Computed values

rubidium hydrogen sulfide in Cmc2_1, No. 36, at p = 3 GPa
functional: BEEF-vdW
enthalpy relative to the Cmcm structure: 13.60 meV/atom